{"compound": "PaCo3B2", "space_group": "P6/mmm", "method": "DFT (PBEsol)", "density [g/cm³]": 11.20, "density of states at the Fermi level [per eV per atom]": 0.69}
{"compound": "lanthanum aluminate", "space_group": "Imma", "method": "DFT (r2SCAN)", "density [g/cm³]": 6.51, "ΔE vs. competing phases [meV atom⁻¹]": -70, "cohesive energy [eV atom⁻¹]": 6.83, "observed": "LaAlO3 (rhombohedral perovskite, R-3c): density 6.51 g/cm³"}
{"compound": "LiAgMgS2", "space_group": "P3m1", "method": "DFT (r2SCAN)", "density [g/cm³]": 3.85, "ΔE vs. competing phases [meV atom⁻¹]": 73, "cohesive energy [eV atom⁻¹]": 3.51}
{"compound": "PtAu2Al6", "space_group": "P-3m1", "method": "DFT (r2SCAN)", "density [g/cm³]": 7.78, "ΔE vs. competing phases [meV atom⁻¹]": 8, "cohesive energy [eV atom⁻¹]": 4.44, "density of states at the Fermi level [per eV per atom]": 0.32}
{"compound": "Pt2Cu2BeSi", "space_group": "P4/mmm", "method": "DFT (r2SCAN)", "density [g/cm³]": 12.31, "ΔE vs. competing phases [meV atom⁻¹]": 247, "cohesive energy [eV atom⁻¹]": 4.85, "density of states at the Fermi level [per eV per atom]": 0.31}
{"compound": "KLiCoH5", "space_group": "Amm2", "method": "DFT (r2SCAN)", "density [g/cm³]": 2.10, "ΔE vs. competing phases [meV atom⁻¹]": 66, "cohesive energy [eV atom⁻¹]": 2.61}
{"compound": "KSn(SO4)F", "space_group": "P-1", "method": "r2SCAN+rVV10", "density [g/cm³]": 3.58, "ΔE vs. competing phases [meV atom⁻¹]": 74, "cohesive energy [eV atom⁻¹]": 4.42}
{"compound": "SnBi", "space_group": "Fm-3m", "method": "r2SCAN+rVV10", "density [g/cm³]": 8.81, "cohesive energy [eV atom⁻¹]": 2.94, "density of states at the Fermi level [per eV per atom]": 0.447}
{"compound": "sodium oxide", "space_group": "Fm-3m", "method": "r2SCAN+rVV10", "density [g/cm³]": 2.50, "ΔE vs. competing phases [meV atom⁻¹]": -392, "cohesive energy [eV atom⁻¹]": 3.09, "observed": "density 2.395 g/cm³, cohesive energy 210.8 kcal/mol (atomization energy per formula unit)"}
{"compound": "Tl2Te2Br", "space_group": "I4/mmm", "method": "r2SCAN+rVV10", "density [g/cm³]": 7.30, "ΔE vs. competing phases [meV atom⁻¹]": 24, "cohesive energy [eV atom⁻¹]": 2.71, "density of states at the Fermi level [per eV per atom]": 0.19}
{"compound": "BaTiOF4", "space_group": "Pca2_1", "method": "DFT (r2SCAN)", "density [g/cm³]": 4.34, "ΔE vs. competing phases [meV atom⁻¹]": 53, "cohesive energy [eV atom⁻¹]": 5.73}
{"compound": "Bi4HgSe7", "space_group": "C2/m", "method": "r2SCAN+rVV10", "density [g/cm³]": 7.72, "ΔE vs. competing phases [meV atom⁻¹]": 17, "cohesive energy [eV atom⁻¹]": 2.88}
{"compound": "Ca2HfTiN4", "space_group": "Pmm2", "method": "r2SCAN+rVV10", "density [g/cm³]": 5.24, "ΔE vs. competing phases [meV atom⁻¹]": 122, "cohesive energy [eV atom⁻¹]": 6.07}
{"compound": "cubic cesium tin bromide", "method": "DFT (r2SCAN)", "density [g/cm³]": 4.13, "ΔE vs. competing phases [meV atom⁻¹]": -2, "cohesive energy [eV atom⁻¹]": 2.94}
{"compound": "La3ZrBi2Sb3", "space_group": "P6_3/mcm", "method": "r2SCAN+rVV10", "density [g/cm³]": 8.14, "ΔE vs. competing phases [meV atom⁻¹]": -20, "cohesive energy [eV atom⁻¹]": 4.76, "density of states at the Fermi level [per eV per atom]": 0.38}
{"compound": "K3OBr", "space_group": "Pm-3m", "method": "vdW-DF-cx", "density [g/cm³]": 2.54, "ΔE vs. competing phases [meV atom⁻¹]": -2}
{"compound": "AuBiAs6P8", "space_group": "Pnma", "method": "DFT (r2SCAN)", "density [g/cm³]": 4.73, "ΔE vs. competing phases [meV atom⁻¹]": 20, "cohesive energy [eV atom⁻¹]": 3.15}
{"compound": "CsCl-type LuAu", "method": "DFT (r2SCAN)", "density [g/cm³]": 14.36, "ΔE vs. competing phases [meV atom⁻¹]": 17, "cohesive energy [eV atom⁻¹]": 4.79, "density of states at the Fermi level [per eV per atom]": 0.45}
{"compound": "LiPdBe2", "space_group": "P4/mmm", "method": "DFT (r2SCAN)", "density [g/cm³]": 4.79, "cohesive energy [eV atom⁻¹]": 3.49, "density of states at the Fermi level [per eV per atom]": 0.294}
{"compound": "LiLaAsH", "space_group": "P-6m2", "method": "DFT (r2SCAN)", "density [g/cm³]": 5.47, "cohesive energy [eV atom⁻¹]": 3.89}
{"compound": "VReO6", "space_group": "C2", "method": "DFT (r2SCAN)", "density [g/cm³]": 5.45, "ΔE vs. competing phases [meV atom⁻¹]": 23, "cohesive energy [eV atom⁻¹]": 5.64}
{"compound": "In3TaSe2", "space_group": "P-6m2", "method": "DFT (PBEsol)", "density [g/cm³]": 7.95, "density of states at the Fermi level [per eV per atom]": 0.34}
{"compound": "sodium hexafluorobismuthate", "space_group": "R-3", "method": "DFT (r2SCAN)", "density [g/cm³]": 4.58, "ΔE vs. competing phases [meV atom⁻¹]": -79, "cohesive energy [eV atom⁻¹]": 3.42}
{"compound": "KCu2S2", "space_group": "P4_2/m", "method": "r2SCAN+rVV10", "density [g/cm³]": 3.12, "ΔE vs. competing phases [meV atom⁻¹]": 96, "cohesive energy [eV atom⁻¹]": 3.68, "density of states at the Fermi level [per eV per atom]": 0.32}
{"compound": "Ni2BeSi2", "space_group": "P-3m1", "method": "DFT (r2SCAN)", "density [g/cm³]": 5.41, "ΔE vs. competing phases [meV atom⁻¹]": -45, "cohesive energy [eV atom⁻¹]": 4.95, "density of states at the Fermi level [per eV per atom]": 0.22}
{"compound": "Ti2InN MAX phase", "method": "r2SCAN+rVV10", "density [g/cm³]": 6.58, "ΔE vs. competing phases [meV atom⁻¹]": -54, "cohesive energy [eV atom⁻¹]": 5.58, "density of states at the Fermi level [per eV per atom]": 0.53, "observed": "density 6.54 g/cm³ (hexagonal, X-ray density)"}
{"compound": "K5Na", "space_group": "P6_3/mmc", "method": "DFT (r2SCAN)", "density [g/cm³]": 0.84, "ΔE vs. competing phases [meV atom⁻¹]": 34, "cohesive energy [eV atom⁻¹]": 0.85, "density of states at the Fermi level [per eV per atom]": 0.79}
{"compound": "Na2BeI4", "space_group": "Fd-3m", "method": "r2SCAN+rVV10", "density [g/cm³]": 4.12, "ΔE vs. competing phases [meV atom⁻¹]": 58, "cohesive energy [eV atom⁻¹]": 2.77}
{"compound": "LiPdCuSi", "space_group": "F-43m", "method": "DFT (r2SCAN)", "density [g/cm³]": 6.92, "cohesive energy [eV atom⁻¹]": 3.99, "density of states at the Fermi level [per eV per atom]": 0.30}
{"compound": "Rh2MnIn", "space_group": "Fm-3m", "method": "DFT (r2SCAN)", "density [g/cm³]": 10.21, "ΔE vs. competing phases [meV atom⁻¹]": -18, "cohesive energy [eV atom⁻¹]": 4.66, "density of states at the Fermi level [per eV per atom]": 0.33}
{"compound": "Mg2SnO4", "space_group": "R3m", "method": "DFT (r2SCAN)", "density [g/cm³]": 4.82, "ΔE vs. competing phases [meV atom⁻¹]": 75, "cohesive energy [eV atom⁻¹]": 5.01, "observed": "Mg2SnO4 (Fd-3m): density 4.74 g/cm³"}
{"compound": "K2CuNbS4", "space_group": "C2", "method": "DFT (r2SCAN)", "density [g/cm³]": 2.85, "ΔE vs. competing phases [meV atom⁻¹]": -3, "cohesive energy [eV atom⁻¹]": 4.22}